First-principles data

gas-phase dissociative ionization e⁻ + chd → C6H7 (SMILES [CH]1C=CC=CC1) + H⁺ + 2 e⁻, parent molecule: 1,3-cyclohexadiene
functional: r²SCAN-D4//ωB97X-D3(BJ)
thermochemical threshold at 0 K: 16.47 eV